Computed values

According to ωB97M-V/C-PCM//B3LYP-D4, the aqueous cleavage of the Ga-Sb bond of GaCl2(H2O)-SbH2 (a cluster model of GaSb) by HCl (3 further explicit waters, etchant at 1 mol/L, its parts already together, an alternative to the lowest path found, direct path with no adduct) (remark: this method missed its lab check; the metal has fewer neighbors than in many solids, so may react far more easily than its film; the metal may hold too few waters; ωB97M-V's barriers on metals are below measured ones) has a Gibbs free energy barrier at 25 °C (largest rise from the reactants or any preceding minimum) of 84.3 kJ mol⁻¹.
According to r²SCAN-D4/SMD//B3LYP-D4, the aqueous reaction in which water, with the aid of HF, breaks the Si-Cl bond on post-halogen-etch silicon (modeled as the cluster SiH₂(SiH₃)-Cl) (1 M etchant, 3 more waters treated explicitly, direct channel with no intermediate adduct, distinct from the lowest-lying path found) (remark: this method missed its lab check) has a Gibbs free energy barrier at 25 °C (largest rise from the reactants or any preceding minimum) of 43.3 kJ mol⁻¹.
According to ωB97M-V/C-PCM//B3LYP-D4, the aqueous cleavage of the Si-Sn bond of Si(OH)3-SnH3 (a cluster model of SiGeSn) by HF2⁻ (3 further explicit waters, etchant at 1 mol/L, associative path) (remark: this method missed its lab check) has a Gibbs free energy barrier at 25 °C (largest rise from the reactants or any preceding minimum) of 43.8 kJ mol⁻¹ and a decadic logarithm of the Eyring–Polanyi rate per bond in s⁻¹ at 25 °C with etchant at 1 mol dm⁻³ of 5.1.
According to r²SCAN-D4/SMD//B3LYP-D4, the aqueous oxidation of the Si-Si bond of SiH2-SiH2 in the ring SiH2(SiH2)3 (a cluster model of amorphous silicon) by H2O2 (+3 explicit H2O, 1 M etchant, 1-step oxidation) (remark: this method missed its lab check) has a Gibbs free energy barrier at 25 °C (largest rise from the reactants or any preceding minimum) of 66.6 kJ mol⁻¹ and a decadic logarithm of the Eyring–Polanyi rate per bond in s⁻¹ at 25 °C with etchant at 1 mol dm⁻³ of 1.1.
At the LC-ωPBE-D3(BJ)/SMD//B3LYP-D4 level, the aqueous cleavage of the Si-O bond of SiF3-OSi(OH)3 (a cluster model of SiO2) by water (helped by NH4⁺) (with 3 extra explicit water molecules and 1 M etchant, via an associative route) (remark: this method missed its lab check) shows a Gibbs free energy barrier at 25 °C (largest rise from the reactants or any preceding minimum) of 43.2 kJ mol⁻¹ and a decadic logarithm of the Eyring–Polanyi rate per bond in s⁻¹ at 25 °C with etchant at 1 mol dm⁻³ of 5.2.
According to DLPNO-CCSD(T)/CBS//B3LYP-D4 plus ωB97M-V/SMD solvation, aqueous-phase Si–H scission by HF₂⁻ in the Si(SiH₃)₂(OH)-H cluster model of Si (with 3 extra explicit water molecules and 1 M etchant, via an associative route) (remark: this method missed its lab check) has a Gibbs free energy barrier at 25 °C (largest rise from the reactants or any preceding minimum) of 58.5 kJ mol⁻¹ and a decadic logarithm of the Eyring–Polanyi rate per bond in s⁻¹ at 25 °C with etchant at 1 mol dm⁻³ of 2.5.
According to ωB97M-V/C-PCM//B3LYP-D4, the aqueous cleavage of the Si-N bond of Si(NH2)2(OH)-NHSiH3 (a cluster model of silicon nitride) by water (helped by acetic acid) (3 additional explicit water molecules, 1 M etchant, associative pathway, not the lowest path found) (remark: this method missed its lab check; ωB97M-V's Si-N barriers are far below those from measured etch rates) has a Gibbs free energy barrier at 25 °C (largest rise from the reactants or any preceding minimum) of 65.9 kJ mol⁻¹.
At the r²SCAN-D4/SMD//B3LYP-D4 level, the aqueous cleavage of the Si-Br bond of Si(SiH3)3-Br (a cluster model of silicon after a halogen's etch) by HO2⁻ (keeping its O-O bond) (with 3 extra explicit water molecules and 1 M etchant, via an associative route) (remark: this method missed its lab check; rough, as its top isn't a saddle) shows a Gibbs free energy barrier at 25 °C (largest rise from the reactants or any preceding minimum) of 31.6 kJ mol⁻¹ and a decadic logarithm of the Eyring–Polanyi rate per bond in s⁻¹ at 25 °C with etchant at 1 mol dm⁻³ of 7.3.